SrCu2Sn2 (space group P-1)
functional: PBEsol
N(E) within ~0.4 eV of EF: 0.380 states/eV per atom

Y₂PdGa₇ (space group P4mm)
functional: HSE06
N(E) within ~0.4 eV of EF: 0.236 states/eV per atom

Zr₃MnAl₃Si₂ (space group P6̄2m), neutral zirconium vacancy defect, 27-atom host supercell
functional: r2SCAN
N(E) within ~0.4 eV of EF: 0.503 states/eV per atom
spin polarization ratio near the Fermi energy: -11.88 %
total magnetization of the cell: 5.41 μB
maximum atom-resolved spin moment: 2.854 μB

ZrNi₂Si₂ (space group I4/mmm), cobalt substitutional on silicon, substituted fraction x = 1/10
functional: PBEsol
N(E) within ~0.4 eV of EF: 0.669 states/eV per atom

NbVMo₆ (space group Amm2), hafnium substitutional on niobium, substituted fraction x = 1/4
functional: PBEsol
N(E) within ~0.4 eV of EF: 0.546 states/eV per atom

Ca₂IrInN (space group P4/mmm), germanium substitutional on indium, substituted fraction x = 1/6
functional: HISS
N(E) within ~0.4 eV of EF: 0.382 states/eV per atom

NbAgIn₂ (space group P4/mmm), copper substitutional on silver, substituted fraction x = 1/8
functional: PBEsol
N(E) within ~0.4 eV of EF: 0.389 states/eV per atom

CrPd5Te (space group P4/mmm), neutral Te vacancy, 28-atom cell
functional: PBEsol
remark: not the ground state
N(E) within ~0.4 eV of EF: 0.900 states/eV per atom
spin polarization ratio near the Fermi energy: 57.11 %
total magnetization of the cell: 12.12 μB
maximum atom-resolved spin moment: 3.008 μB

Sr₅Ga₂Bi (space group I4/mcm), tin substitutional on gallium (site 2 of 2), 12.5% Sn substitution
functional: r2SCAN
N(E) within ~0.4 eV of EF: 0.747 states/eV per atom

CaCu2Zn3 (space group P6/mmm), Na substituting for Ca, 1 in 6
functional: PBEsol
N(E) within ~0.4 eV of EF: 0.431 states/eV per atom

Mg₇Zn (space group P6̄m2), neutral magnesium-on-zinc antisite defect, 48-atom host supercell
functional: MS2
remark: doubtful
N(E) within ~0.4 eV of EF: 0.321 states/eV per atom

YAgAl₂ (space group C2/m), neutral yttrium vacancy defect (20-fold site), 36-atom host supercell
functional: r2SCAN
N(E) within ~0.4 eV of EF: 0.504 states/eV per atom